Simulation summary

| Compound | Symmetry | Functional | DOS near EF (about ±0.4 eV) [states/eV per atom] |
|---|---|---|---|
| Ti₅MoCo₄ | No. 123 | BEEF-vdW | 1.141 |